Calculated properties

With DFT-r2SCAN, we obtain for Yb3Ni6Si2 (Im-3m) a magnitude of ms(Yb) with SOC of 0.21 μ_B.
With r2SCAN+U, we obtain for NiPb2TeO6 (Fm-3m, no. 225) a magnitude of ms(Ni) with SOC of 1.72 μ_B.
Calculations on IrScFeO6 (P-31c, no. 163) with r2SCAN+U yield a magnitude of ms(Fe) with SOC of 3.97 μ_B, a magnitude of ms(Ir) with SOC of 0.94 μ_B and a total spin magnetization with SOC of 2.18 μB per formula unit.
With r2SCAN+U, we obtain for NpO5S (C2/c, no. 15) a magnitude of ms(Np) with SOC of 2.38 μ_B.
Calculations on Li4Y3USe8 (R-3m) with DFT-r2SCAN yield a magnitude of ms(U) with SOC of 2.46 μ_B.
Calculations on RuVNbTa (F-43m, no. 216) with DFT-r2SCAN yield a magnitude of ms(Nb) with SOC of 0.16 μ_B, a magnitude of ms(V) with SOC of 0.90 μ_B and a total spin magnetization with SOC of 0.76 μB per formula unit.
Calculations on CrMnIr6 (P4/mmm) with DFT-r2SCAN yield a magnitude of ms(Cr) with SOC of 2.15 μ_B, a magnitude of ms(Mn) with SOC of 3.40 μ_B, a magnitude of ms(Ir) with SOC of 0.25 μ_B and a total spin magnetization with SOC of 3.92 μB per formula unit.
Calculations on Pu2Na3Cl8 (C2/m, no. 12) with r2SCAN+rVV10 yield a magnitude of ms(Pu) with SOC of 4.92 μ_B and a total spin magnetization with SOC of 10.73 μB per formula unit.
With r2SCAN+rVV10, we obtain for CuCeBaTe3 (Cmcm, no. 63) a magnitude of ms(Ce) with SOC of 1.03 μ_B.
Calculations on Ni4Pt3 (R3) with DFT-r2SCAN yield a magnitude of ms(Ni) with SOC of 0.90 μ_B, a magnitude of ms(Pt) with SOC of 0.35 μ_B and a total spin magnetization with SOC of 4.29 μB per formula unit.
With r2SCAN+rVV10, we obtain for tantalum disulphide (TaS2) (P63/mmc, no. 194) a magnitude of ms(Ta) with SOC of 0.18 μ_B and a total spin magnetization with SOC of 0.40 μB per formula unit.
With r2SCAN+rVV10, we obtain for GdTlS2 (R-3m, no. 166) a magnitude of ms(Gd) with SOC of 6.94 μ_B.
With r2SCAN+rVV10, we obtain for PaI3Br (C2/m) a magnitude of ms(Pa) with SOC of 0.93 μ_B.
With DFT-r2SCAN, we obtain for IrMgLaO6 (P312, no. 149) a magnitude of ms(Ir) with SOC of 0.70 μ_B and a total spin magnetization with SOC of 1.82 μB per formula unit.
With DFT-r2SCAN, we obtain for Pt6RhSc (P4/mmm, no. 123) a magnitude of ms(Rh) with SOC of 0.97 μ_B, a magnitude of ms(Pt) with SOC of 0.20 μ_B and a total spin magnetization with SOC of 2.13 μB per formula unit.
With r2SCAN+U+rVV10, we obtain for MnSbF2 (R-3m, no. 166) a magnitude of ms(Mn) with SOC of 4.25 μ_B and a total spin magnetization with SOC of 4.98 μB per formula unit.
With r2SCAN+rVV10, we obtain for NpLi2Rb2Te4 (C2/m, no. 12) a magnitude of ms(Np) with SOC of 3.11 μ_B.
With DFT-r2SCAN, we obtain for Pa5PuN6 (C2/m) a magnitude of ms(Pu) with SOC of 4.01 μ_B and a total spin magnetization with SOC of 4.28 μB per formula unit.
Calculations on Al2Fe2Mn2CrW (P-4m2, no. 115) with DFT-r2SCAN yield a magnitude of ms(Cr) with SOC of 2.95 μ_B, a magnitude of ms(Mn) with SOC of 3.26 μ_B and a magnitude of ms(Fe) with SOC of 2.60 μ_B.
Calculations on NpAgTlCl6 (P-31c, no. 163) with r2SCAN+U yield a magnitude of ms(Np) with SOC of 2.74 μ_B and a total spin magnetization with SOC of 2.87 μB per formula unit.
Calculations on Ni2Pt5Ga (Pbam) with DFT-r2SCAN yield a magnitude of ms(Ni) with SOC of 0.95 μ_B.
With DFT-r2SCAN, we obtain for Ir4Fe3W (C2/m, no. 12) a magnitude of ms(W) with SOC of 0.25 μ_B, a magnitude of ms(Fe) with SOC of 3.09 μ_B and a total spin magnetization with SOC of 3.06 μB per formula unit.
Calculations on Mg2CoWO6 (R3) with r2SCAN+U yield a magnitude of ms(Co) with SOC of 2.56 μ_B.
Calculations on Ir4La9RbO24 (I4/m, no. 87) with DFT-r2SCAN yield a magnitude of ms(Ir) with SOC of 0.72 μ_B.
Calculations on PuPb2TlCl8 (P2/m, no. 10) with r2SCAN+U yield a magnitude of ms(Pu) with SOC of 4.56 μ_B and a total spin magnetization with SOC of 4.86 μB per formula unit.
With DFT-r2SCAN, we obtain for Au2PtPd9 (P4/mmm, no. 123) a magnitude of ms(Pt) with SOC of 0.42 μ_B and a total spin magnetization with SOC of 2.89 μB per formula unit.
Calculations on TaMnGaC (P63mc) with DFT-r2SCAN yield a magnitude of ms(Mn) with SOC of 2.93 μ_B.
Calculations on UNa2RbBr6 (R3, no. 146) with r2SCAN+U yield a magnitude of ms(U) with SOC of 2.69 μ_B and a total spin magnetization with SOC of 2.90 μB per formula unit.
With DFT-r2SCAN, we obtain for IrCr8 (I4/mmm, no. 139) a magnitude of ms(Cr) with SOC of 2.52 μ_B and a magnitude of ms(Ir) with SOC of 0.16 μ_B.
With DFT-r2SCAN, we obtain for MnIr3 (C2/m) a magnitude of ms(Mn) with SOC of 3.59 μ_B.
Calculations on Rb3Fr2F6 (C2/m, no. 12) with DFT-r2SCAN yield a magnitude of ms(F) with SOC of 0.13 μ_B and a total spin magnetization with SOC of 0.90 μB per formula unit.
With r2SCAN+U, we obtain for Pu4NaBr10 (I4/m, no. 87) a magnitude of ms(Pu) with SOC of 5.34 μ_B and a total spin magnetization with SOC of 22.49 μB per formula unit.